Computed values

Calculations on 2H-MoS2 (P63/mmc) with V on 4.17% of the Mo sites (7.7×10²⁰ cm⁻³) (bulk layered crystal, periodic array of neutral dopants, at the undoped r2SCAN+rVV10 lattice, no spin-orbit coupling) with r²SCAN on r²SCAN+rVV10 geometries (remark: not checked against measurements) yield a band velocity at the Fermi surface normalized to the undoped band's (corrected for the dopant array's band folding) of 0.95, a spectral weight retained by the unfolded band at E$_{F}$ of 88 %, a V band character at E$_{F}$ of 9.4 % and a site-projected band weight at the Fermi surface (replaced atom, before doping) of 2.9 %. Calculations on SiGe:P (F-43m, N_P = 7.3×10²⁰ cm⁻³, 3.12% of Ge sites) (ordered alloy, periodically repeated neutral dopants, lattice constants fixed at the undoped r2SCAN values, no SOC) with DFT (r2SCAN) (remark: not checked against measurements) yield a band velocity at the Fermi surface normalized to the undoped band's (corrected for the dopant array's band folding) of 0.95, a spectral weight retained by the unfolded band at E$_{F}$ of 88 %, a P band character at E$_{F}$ of 5.5 % and a site-projected band weight at the Fermi surface (replaced atom, before doping) of 1.6 %. With HSE06 on r²SCAN geometries, we obtain for GaAs:Se (F-43m, N_Se = 6.9×10²⁰ cm⁻³, 3.12% of As sites) (neutral dopants in a periodic supercell, undoped r2SCAN lattice parameters, without SOC) (remark: not checked against measurements) a band velocity at the Fermi surface normalized to the undoped band's (corrected for the dopant array's band folding) of 0.97, a spectral weight retained by the unfolded band at E$_{F}$ of 85 %, a Se band character at E$_{F}$ of 4.1 % and a site-projected band weight at the Fermi surface (replaced atom, before doping) of 1.3 %. Calculations on 4H-SiC (P63mc) with As on 2.78% of the Si sites (1.3×10²¹ cm⁻³) (periodic array of neutral dopants, site beside 4 C (quasi-cubic), at the undoped r2SCAN lattice, site symmetry 3m, no spin-orbit coupling) with TASK on r²SCAN geometries (remark: not checked against measurements; another form is close in energy, and other methods may prefer it) yield a band velocity at the Fermi surface normalized to the undoped band's (corrected for the dopant array's band folding) of 0.95, a spectral weight retained by the unfolded band at E$_{F}$ of 92 %, an As band character at E$_{F}$ of 7.6 % and a site-projected band weight at the Fermi surface (replaced atom, before doping) of 1.8 %. With DFT (r2SCAN), we obtain for SiGe (F-43m) with Tl on 1.56% of the Ge sites (3.7×10²⁰ cm⁻³) (ordered alloy, periodic array of neutral dopants, at the undoped r2SCAN lattice, no spin-orbit coupling) (remark: not checked against measurements) a band velocity at the Fermi surface normalized to the undoped band's (corrected for the dopant array's band folding) of 0.93, a spectral weight retained by the unfolded band at E$_{F}$ of 78 %, a Tl band character at E$_{F}$ of 6.4 % and a site-projected band weight at the Fermi surface (replaced atom, before doping) of 0.9 %. Calculations on InP:C (F-43m, N_C = 7.3×10²⁰ cm⁻³, 3.7% of P sites) (neutral dopants in a periodic supercell, lattice constants fixed at the undoped r2SCAN+rVV10 values, without SOC) with LAK on r²SCAN geometries (remark: not checked against measurements) yield a band velocity at the Fermi surface normalized to the undoped band's (corrected for the dopant array's band folding) of 0.97, a spectral weight retained by the unfolded band at E$_{F}$ of 98 %, a C band character at E$_{F}$ of 3.7 % and a site-projected band weight at the Fermi surface (replaced atom, before doping) of 2.7 %. Calculations on InAs:C (F-43m, N_C = 6.6×10²⁰ cm⁻³, 3.7% of As sites) (neutral dopants in a periodic supercell, lattice constants fixed at the undoped r2SCAN+rVV10 values, without SOC) with LAK on r²SCAN geometries (remark: not checked against measurements) yield a band velocity at the Fermi surface normalized to the undoped band's (corrected for the dopant array's band folding) of 0.97, a spectral weight retained by the unfolded band at E$_{F}$ of 98 %, a C band character at E$_{F}$ of 2.3 % and a site-projected band weight at the Fermi surface (replaced atom, before doping) of 2.7 %. With HSE06 on r²SCAN geometries, we obtain for SiGe:Bi (F-43m, N_Bi = 8.7×10²⁰ cm⁻³, 3.7% of Si sites) (ordered alloy, periodically repeated neutral dopants, lattice constants fixed at the undoped r2SCAN values, no SOC) (remark: not checked against measurements) a band velocity at the Fermi surface normalized to the undoped band's (corrected for the dopant array's band folding) of 0.98, a spectral weight retained by the unfolded band at E$_{F}$ of 94 %, a Bi band character at E$_{F}$ of 4.5 % and a site-projected band weight at the Fermi surface (replaced atom, before doping) of 1.7 %. Calculations on InAs (F-43m) at a substitutional Tl doping level of 5.6×10²⁰ cm⁻³ (In-site dopant fraction x = 3.12%) (periodic doping, neutral charge state, lattice vectors held at pristine r2SCAN+rVV10 values, SOC off) with HSE06 on r²SCAN geometries (remark: not checked against measurements) yield a conduction band velocity renormalization v/v$_{undoped}$ at the nominal Fermi level for one electron per dopant (corrected for Brillouin-zone folding) of 0.99, a spectral weight of the unfolded conduction band at the level corresponding to one electron per dopant of 95 %, a site-projected CB weight on Tl (at the filling level for 1 electron/dopant) of 4.5 % and a projection of the pristine host conduction band onto the atom the dopant replaces, at the Fermi energy assuming one electron per dopant of 1.9 %. Calculations on 3C-SiC (F-43m) containing 1.5×10²¹ cm⁻³ of substitutional Te_Si (3.12% of the Si sublattice) (without spin-orbit coupling, r2SCAN cell size and shape kept as before doping, periodically spaced neutral dopants, local point group -43m) with TASK on r²SCAN geometries (remark: not checked against measurements; another form is close in energy, and other methods may prefer it) yield a band velocity at the Fermi surface normalized to the undoped band's (corrected for the dopant array's band folding) of 0.96, a spectral weight retained by the unfolded band at E$_{F}$ of 85 %, a Te band character at E$_{F}$ of 18 % and a site-projected band weight at the Fermi surface (replaced atom, before doping) of 2.2 %. Calculations on GaAs:Zn (F-43m, N_Zn = 3.4×10²⁰ cm⁻³, 1.56% of Ga sites) (neutral dopants in a periodic supercell, undoped r2SCAN lattice parameters, without SOC) with LAK on r²SCAN geometries (remark: not checked against measurements) yield a band velocity at the Fermi surface normalized to the undoped band's (corrected for the dopant array's band folding) of 0.98, a spectral weight retained by the unfolded band at E$_{F}$ of 94 %, a Zn band character at E$_{F}$ of 1.7 % and a site-projected band weight at the Fermi surface (replaced atom, before doping) of 0.4 %. Calculations on Se-doped GaN (P63mc, 1.39% of N sites substituted, 6.1×10²⁰ cm⁻³) (neutral dopants in a periodic supercell, undoped r2SCAN lattice parameters, without SOC) with TASK on r²SCAN geometries (remark: not checked against measurements) yield a band velocity at the Fermi surface normalized to the undoped band's (corrected for the dopant array's band folding) of 0.99, a spectral weight retained by the unfolded band at E$_{F}$ of 97 %, a Se band character at E$_{F}$ of 0.4 % and a site-projected band weight at the Fermi surface (replaced atom, before doping) of 0.9 %. Calculations on β-Ga$_{2}$O$_{3}$ (C2/m) with substitutional Hf_Ga at a concentration of 3.2×10²¹ cm⁻³ (8.33% of Ga sites) (charge-neutral periodic doping, site bonded to 6 oxygen atoms, cell fixed to the undoped r2SCAN lattice, no spin-orbit interaction) with TASK on r²SCAN geometries (remark: not checked against measurements) yield a band velocity at the Fermi surface normalized to the undoped band's (corrected for the dopant array's band folding) of 0.94, a spectral weight retained by the unfolded band at E$_{F}$ of 90 %, a Hf band character at E$_{F}$ of 4.7 % and a site-projected band weight at the Fermi surface (replaced atom, before doping) of 4.1 %. Calculations on Zr-doped ZnO (P63mc, 1.39% of Zn sites substituted, 5.9×10²⁰ cm⁻³) (neutral dopants in a periodic supercell, undoped r2SCAN lattice parameters, without SOC) with LAK on r²SCAN geometries (remark: not checked against measurements) yield a band velocity at the Fermi surface normalized to the undoped band's (corrected for the dopant array's band folding) of 0.99, a spectral weight retained by the unfolded band at E$_{F}$ of 98 %, a Zr band character at E$_{F}$ of 0.5 % and a site-projected band weight at the Fermi surface (replaced atom, before doping) of 0.6 %. Calculations on In2O3 (Ia-3) with H on 4.17% of the O sites (1.9×10²¹ cm⁻³) (periodic array of neutral dopants, at the undoped r2SCAN lattice, no spin-orbit coupling) with TASK on r²SCAN geometries (remark: not checked against measurements) yield a band velocity at the Fermi surface normalized to the undoped band's (corrected for the dopant array's band folding) of 0.83, a spectral weight retained by the unfolded band at E$_{F}$ of 82 %, a H band character at E$_{F}$ of 0.9 % and a site-projected band weight at the Fermi surface (replaced atom, before doping) of 1.9 %. With LAK on r²SCAN geometries, we obtain for R3m InGaZnO$_{4}$ with 11.1% of the In atoms replaced by Si (1.4×10²¹ cm⁻³) (Ga/Zn layer-ordered crystal, periodic neutral dopants, pristine r2SCAN cell, no SOC) (remark: not checked against measurements) a band velocity at the Fermi surface normalized to the undoped band's (corrected for the dopant array's band folding) of 0.98, a spectral weight retained by the unfolded band at E$_{F}$ of 95 %, a Si band character at E$_{F}$ of 1.1 % and a site-projected band weight at the Fermi surface (replaced atom, before doping) of 2.9 %.